Calculated properties

ωB97M-V//ωB97X-D3(BJ) run on gas-phase dissociation GeMe(OH)⁺ → GeMe + OH⁺ (remark: not checked against measurements) finished: ΔE_diss(0 K) = 8.92 eV
HISS run on a-InGaZnO (In:Ga:Zn = 3:1:2) with one O atom replaced by F, O site, pre-defect bonds to In of 2.09/2.10/2.15 Å, EF = EC, vs. ½F2 and ½O2 (remark: a learned potential made the glass; not checked against measurements; one site in one model; in a larger cell the conduction band may take its electrons; includes a lasting rearrangement of the glass) finished: charged-state formation energy (q = -1) = 0.15 eV